Simulation summary

compound & space group & system & theory & surface formation energy [J/m²] \\
\hline
Ba2SrAl2As4 & C2/m & (010) surface, 4.2 Å film & hybrid DFT (HSE06) & 0.49 \\